Crystal & System & Theory & Remark & Result \\
\hline
a-InGaZnO4 obtained at a quenching rate of 270 K ps⁻¹ & O atom (bonded to 1 In, 1 Ga and 1 Zn; 3.83 Å from the defect) (the lower in shift of 2 such) at an O vacancy (charge +2; the missing O was bonded to 2 In and 1 Zn; nearest metals Zn at 2.0 Å, In at 2.5 Å, In at 2.6 Å, Zn at 2.8 Å and Zn at 3.0 Å) & DFT (r2SCAN) & not checked against measurements; a learned potential made the glass; includes a lasting rearrangement of the glass; without the cell's charged background, about 0.2 eV higher per unit of positive charge; with the core hole its sign may differ & initial-state O 1s binding-energy shift (relative to its element's mean in the defect-free film) -0.28 eV; initial-state O 1s binding-energy shift (relative to the same atom without the defect) 0.04 eV \\
amorphous SiO2 with 4.1 OH per nm² & reaction [C5H13O2Si]* + Mo(CO)6 → [C5H13O2Si]Mo(CO)5* + CO at a full inhibitor layer of trimethoxy(propyl)silane (bound by Si(nPr)(OMe)3 + H* → SiC5H13O2* + CH4O; 2.8 per nm²), 1.45 nm² cell & ωB97M-V//r2SCAN+rVV10 & not checked against measurements; one patch of a glass that a learned potential made; the slab has a lower form & transition-state energy (relative to the separated reactants) 0.95 eV; activation barrier (from the adsorbed state) 1.43 eV; reaction energy (from the separated reactants to the adsorbed products) 0.59 eV; reaction energy (from the separated reactants to the separated products) 0.60 eV \\